Calculated properties

Formula, Theory, Formation energy from the elements [eV/atom]
antiperovskite Co₃MgC, DFT-LDA, -0.15